DFT results

Ti₃S₂Se₄ in P3̄m1, No. 164 | r2SCAN+D3(BJ) | E_form -1.4 eV atom⁻¹
L12 Mn₃Ge in Pm3̄m, No. 221 | SevenNet-0 (machine-learned potential) | mean atomic volume 12 A^3/atom